First-principles data

Crystal	Symmetry	Method	Volume [Å³/atom]
CsPd₅BiS₂	P4/mmm	DFT-PBEsol	20.1